Computed values

[r2SCAN-D4/SMD//B3LYP-D4] the aqueous cleavage of the As-O bond of As(OH)2-OAs(OH)2 (a cluster model of the native oxide of a III-V compound of As) by F⁻, 3 further explicit waters, etchant at 1 mol/L, associative path (remark: this method missed its lab check; the change with temperature is unreliable): log10 of the pseudo-first-order Eyring rate constant per bond in s⁻¹ at 80 °C and 1 mol/L etchant = 3.7
[HISS] substitutional F on the O site in amorphous In-Ga-O (In:Ga = 2:1) (remark: a learned potential made the glass; not checked against measurements; the sites that gave a value needn't be typical): site-to-site standard deviation of the oxygen vacancy filling energy (from ½F₂, charge 0 → +1, E_F at the conduction band minimum) = 0.27 eV, site-to-site standard deviation of the oxygen vacancy filling energy (from ½F₂, charge +2 → +1, E_F at the conduction band minimum) = 0.48 eV
[r2SCAN meta-GGA] As-doped Si (Fd-3m, 3.9×10²⁰ cm⁻³, 0.781 at.% substitutional As), periodic dopants in charge state q = 0, undoped lattice parameters from r2SCAN, w/o SOC (remark: the same calculation in HSE06 missed its lab check): Fermi level position above the VBM = 0.921 eV, electron Drude effective mass = 0.344 m₀, unscreened Drude plasma energy = 1.25 eV
[binary-encounter-Bethe (BEB) theory on Hartree-Fock orbitals with an ωB97M-V threshold] gaseous SiHBr3, name: tribromosilane (remark: not checked against measurements): Maxwellian-averaged ionization rate coefficient at an electron temperature of 2 eV = 3.1e-16 m³/s, Maxwellian-averaged ionization rate coefficient at an electron temperature of 3 eV = 3e-15 m³/s, Maxwellian-averaged ionization rate coefficient at an electron temperature of 5 eV = 2.1e-14 m³/s, Maxwellian-averaged ionization rate coefficient at an electron temperature of 10 eV = 1.1e-13 m³/s
[BEEF-vdW on rev-vdW-DF2 geometries] clean Ta(110), ordered monolayer of the phosphonic acid C8H19O3P (R-PO(OH)2 → RPO3H* + ½ H2, R = octyl), coverage 5.21 molecules nm⁻², 2 per surface cell (remark: not checked against measurements): average reaction energy per adsorbate (uncoated surface and gas as reference, negative = favourable) = -2.82 eV, bare-surface work function Φ_0 = 5.01 eV
[HSE06-D3(BJ)//r2SCAN+rVV10] clean Si(001)-(2×1) whose top two atomic layers are Ge, neutral Al atom on Si's site, 2.36 nm² supercell (remark: r2SCAN+rVV10 missed its lab check; includes a rearrangement of the surface; its electronic state is in doubt): E_seg, 9th → 3rd layer, under a dimer row (negative if favorable) = -0.70 eV
[ωB97X-D3(BJ)] the gas-phase oxidative addition Ir(EtCp) + CH4 → IrH(EtCp)(CH3): transition-state entropy at 298 K and 1 bar (relative to the separated reactants, triplet path, step 2 of 2) = -138.0 J/(mol K), zero-point contribution to the transition-state enthalpy (relative to the separated reactants, triplet path, step 2 of 2) = -3.7 kJ/mol
[r2SCAN+rVV10] free-standing (111) slab of polar orthorhombic (Pca21) ZrO₂ with 10 cation layers, polar direction c, 46 Å² surface cell with 1 F⁻ attached to the positive face and 1 O exchanged for F on the negative face (remark: not checked against measurements): average bond length d_avg of O coordinated to 4 metal atoms at the surface with positive polarization charge = 2.20 Å, avg. Bader charge of O (CN = 4, +P surface) = -1.35 e
[r2SCAN+rVV10] clean Pt(111), H2 adsorbed on a full inhibitor layer of (dimethylamino)trimethylsilane (bound by SiMe3(NMe2) → SiC5H14N* + ½ H2; 1.8 per nm²), surface cell area 1.67 nm²: adsorption-induced change in cell dipole moment, positive with the positive end outward = -0.01 e Å, work function change upon adsorption = 0.01 eV, zero-point vibrational energy correction to E_ads = 0.08 eV, entropy of adsorption in the harmonic approximation at 250 °C and 1 bar = -88 J/(mol K)
[r2SCAN meta-GGA] amorphous mixed oxide of indium, gallium and zinc in the atomic proportions 1:3:2, O atom (bonded to 2 Ga and 1 Zn; 3.67 Å from the defect) at an O vacancy holding one H (charge -1; as H on metal; the missing O was bonded to 1 In, 1 Ga and 2 Zn; nearest metals Zn at 1.4 Å, Ga at 1.6 Å, Zn at 2.3 Å, In at 2.4 Å and Ga at 3.4 Å) (remark: such values missed their lab check; a learned potential made the glass; it may ionize in a larger cell; metals trap two of the electrons, and in HSE06 such forms are almost never as stable as charge +1): C_Q(¹⁷O) = 4.33 MHz, asymmetry η_Q of the quadrupole coupling tensor = 0.29
[CCSD(T)//PBE0-D3(BJ)] gas-phase reaction ScMe3 → ScMe2 + Me (remark: not checked against measurements): BDE at 298 K = 293.5 kJ/mol
[HSE06 hybrid DFT] wurtzite GaN (space group P63mc), Mn on Ga's site, charge -1, spin 5/2, about C3v symmetry, nucleus: Ga with 4 N at 1.91 to 1.96 Å, 3.18 Å from the atom with the most spin, mean of 3 alike (remark: the isotropic part lacks core polarization): ⁶⁹Ga A-tensor eigenvalue of least magnitude = 7.41 MHz, gallium-69 hyperfine parameter along the principal axis of second-strongest coupling = 8.13 MHz, largest-magnitude principal value of the ⁶⁹Ga hyperfine tensor = 9.60 MHz
[scalar-relativistic LDA] As–Te pair (neutral atoms, isolated), lowest-energy electronic solution found, classical scattering integral over the repulsive part of the pair potential, energy as E_CM (remark: not checked against measurements): σ_m at 100 eV = 4.81 Å², σ_m at 300 eV = 3.04 Å², σ_m at 1000 eV = 1.71 Å², σ_m at 3000 eV = 0.891 Å²
[r2SCAN+rVV10] rearranged form of amorphous Si3N4 with F and NH, after replacing 0.9 N per nm² by 3 F each, 1.16 nm² supercell (remark: one patch of a glass that a learned potential made): total number of ruptured back bonds in the cell = 0.0
[HSE06 hybrid DFT] wz-GaN:Ca,Hf with 16.7% Ca and 16.7% Hf as percentages of all cation sites, unstressed, disorder represented by a single Ga₃₂Ca₈Hf₈N₄₈ quasirandom cell (remark: not checked against measurements): piezoelectrically stiffened longitudinal sound velocity along the c axis = 6.15 km s⁻¹
[r2SCAN-D4//ωB97X-D3(BJ)] gaseous TiF3(NH3)⁻, singlet, in loosely held pieces, anion of: amminetrifluorotitanium (remark: a ground state's spin is unsure): singlet–triplet electronic energy gap (E_T − E_S) = 0.05 eV
[optB88-vdW//rev-vdW-DF2] CH3CH2CH3 adsorbed on Si-terminated HfSi(210) (axes b < c < a) (remark: the same calculation in rev-vdW-DF2 missed its lab check): adsorption energy, with more negative values meaning stronger binding = -0.54 eV, ΔE_f [CH₄(g)/H₂(g) reference] = 0.79 eV
[HSE06 hybrid DFT] substitutional As on an In site near the Al₂O₃/InAs(001) interface with In-terminated InAs, 6.8 Å into the InAs from interface 1, the upper cation-terminated (001) face of InAs against Al2O3, at a site bonded to 4 As (remark: one site in one model; this method missed its lab check): U_eff = E(q+1) + E(q−1) − 2E(q) at q = +1 = 0.07 eV
[rev-vdW-DF2 on r2SCAN+rVV10 geometries] BPSG (Si₂₈B₆P₄O₇₅ model, Si:B:P = 14:3:2), reaction P-O + H2 → P-H + H-O of one molecule with one P-O bond, for one 1.58 Å P–O bond chosen for a low-energy transition state, attacked P bonded to 4 O, leaving O bonded to 1 P and 1 Si with a bond angle of 122° (remark: not checked against measurements; the glass is a bond-switching model): pre-reactive complex energy relative to the separated reactants (free molecule and empty glass) = -0.04 eV
[r2SCAN meta-GGA] a-InGaZnO₄ (low density, 4.75 g/cc), O atom (bonded to 4 In; 3.17 Å from the defect) at interstitial H (charge +1; as a hydroxyl; nearest metals In at 2.7 Å, In at 2.8 Å, Zn at 2.9 Å, In at 3.2 Å and In at 3.6 Å) (remark: such values missed their lab check; a learned potential made the glass; includes a lasting rearrangement of the glass): C_Q(¹⁷O) = 2.04 MHz, asymmetry η_Q of the quadrupole coupling tensor = 0.76
[r2SCAN+rVV10//rev-vdW-DF2] reaction NiCp2* → Ni(cyclo[CCHCHCHCH])(Cp)* + H* on Ni/Si-terminated NiSi(111) precovered with 1.3 (Cp) per nm², supercell area of 1.54 nm² (remark: the same calculation in rev-vdW-DF2 missed its lab check on clean surfaces' barriers; any barrier to entering the layer is left out): transition-state level on the energy profile, with the gas-phase reactant as zero = -0.68 eV
[rev-vdW-DF2] O₂ occupying one Se site in an unsupported 1T-phase PtSe₂ monolayer (remark: depends on the cell's size; a lower bound, as the guest's own compounds aren't counted; not checked against measurements): formation energy of the neutral defect under Pt-rich conditions, with μ_O referenced to O₂ gas = -1.01 eV, formation energy of the neutral defect under Se-rich conditions, with μ_O referenced to O₂ gas = -0.57 eV
[PBEsol on r2SCAN+rVV10 geometries] perovskite phase of SrTiO₃, (001) film clamped to the lattice of SrIrO3, space group Ima2, pseudocubic axes a ≤ b (remark: not checked against measurements): mean Z*_aa(O) = -3.08 e, mean Born charge of oxygen in the b direction = -3.08 e, mean Born effective charge Z*_cc of O = -3.24 e
[non-spin-polarized r2SCAN+rVV10//rev-vdW-DF2] the reaction CH2OH* → HCHO* + H* on NbSi2(10-12) (remark: the same calculation in rev-vdW-DF2 missed its lab check; these minima needn't be the lowest): forward E_b with the local minimum just ahead of the TS on the path as initial state = 0.894 eV, reverse barrier from the local minimum just after the transition state = 0.805 eV